{"compound": "CuMn5S8", "space_group": "F-43m, No. 216", "method": "r2SCAN", "formation energy [eV/atom]": -0.9}
{"compound": "ordered Zr0.5Ti0.5Cr2", "space_group": "P-3m1, No. 164", "method": "r2SCAN", "formation energy [eV/atom]": 0.2}
{"compound": "vacancy-ordered double perovskite Cs2SnCl6", "method": "r2SCAN+rVV10", "formation energy [eV/atom]": -1.9}
{"compound": "YFe4Si2", "space_group": "Pnnm, No. 58", "system": "non-spin-polarized", "method": "r2SCAN", "formation energy [eV/atom]": -0.1}
{"compound": "PdHg4", "space_group": "Im-3m, No. 229", "method": "r2SCAN", "formation energy [eV/atom]": -0.1}
{"compound": "Rb2KAlO3", "space_group": "C2/m, No. 12", "method": "r2SCAN", "formation energy [eV/atom]": -2.1}
{"compound": "Ti3TaN2", "space_group": "Cmcm, No. 63", "method": "r2SCAN", "formation energy [eV/atom]": -1.3}
{"compound": "BaNd2NiO5", "space_group": "Immm, No. 71", "method": "r2SCAN+U", "formation energy [eV/atom]": -3.0}
{"compound": "K3NS2O6·H2O", "space_group": "P-1, No. 2", "method": "r2SCAN", "formation energy [eV/atom]": -1.6}
{"compound": "Bi2FeGaO6", "space_group": "Pc, No. 7", "method": "r2SCAN+U", "formation energy [eV/atom]": -1.6}
{"compound": "W3Fe", "space_group": "P4/mmm", "method": "r2SCAN", "formation energy [eV/atom]": 0.4}
{"compound": "AgMgGaTe3", "space_group": "Cc, No. 9", "method": "r2SCAN", "formation energy [eV/atom]": -0.6}
{"compound": "L12 TiPt3", "method": "r2SCAN", "formation energy [eV/atom]": -0.9}
{"compound": "CsBrO4", "space_group": "I4_1/amd, No. 141", "method": "r2SCAN+rVV10", "formation energy [eV/atom]": -0.5}
{"compound": "NaLa2RuO6", "space_group": "P21/c", "method": "r2SCAN", "formation energy [eV/atom]": -2.7}
{"compound": "CoNiSi4", "space_group": "R-3m, No. 166", "method": "r2SCAN", "formation energy [eV/atom]": -0.4}
{"compound": "Tc2FeB2", "space_group": "P4/mbm", "method": "r2SCAN", "formation energy [eV/atom]": -0.3}
{"compound": "ordered TiGe0.125Si0.875", "space_group": "P-1, No. 2", "method": "r2SCAN", "formation energy [eV/atom]": -0.8}
{"compound": "CaBi6V4O20", "space_group": "P-1, No. 2", "method": "HSE06", "formation energy [eV/atom]": -1.9}
{"compound": "AlNb3O9", "space_group": "C2/c, No. 15", "method": "r2SCAN", "formation energy [eV/atom]": -2.8}
{"compound": "GdZnGe", "space_group": "P6_3/mmc, No. 194", "method": "r2SCAN", "formation energy [eV/atom]": -0.7}
{"compound": "K2NaSb", "space_group": "P6_3/mmc, No. 194", "method": "r2SCAN", "formation energy [eV/atom]": -0.6}
{"compound": "Y6FeSb2", "space_group": "P-62m, No. 189", "method": "r2SCAN", "formation energy [eV/atom]": -0.6}
{"compound": "ScCu2Si2", "space_group": "I4/mmm, No. 139", "method": "r2SCAN", "formation energy [eV/atom]": -0.5}
{"compound": "Ga2MoO6", "space_group": "P42/mnm", "method": "r2SCAN+rVV10", "formation energy [eV/atom]": -2.1}
{"compound": "Ni2SiO4", "space_group": "Fd-3m", "method": "r2SCAN+U", "formation energy [eV/atom]": -2.0, "expt.": "formation enthalpy = -328 kcal/mol (spinel, 298 K)"}
{"compound": "ZrFe5Si3", "space_group": "P4/mmm, No. 123", "method": "r2SCAN", "formation energy [eV/atom]": -0.4}
{"compound": "Cu3Mo2O9", "space_group": "Pnma, No. 62", "method": "r2SCAN+U+rVV10", "formation energy [eV/atom]": -1.4}
{"compound": "Sr5Cr3F19", "space_group": "P1", "method": "r2SCAN", "formation energy [eV/atom]": -3.7}
{"compound": "Mg3Al2Se6", "space_group": "R3, No. 146", "method": "r2SCAN+rVV10", "formation energy [eV/atom]": -1.2}
{"compound": "HfHg", "space_group": "P4/nmm, No. 129", "method": "r2SCAN+rVV10", "formation energy [eV/atom]": -0.1}
{"compound": "ordered Cd0.8Zn0.2O", "space_group": "Cmc2_1, No. 36", "method": "HSE06", "formation energy [eV/atom]": -1.1}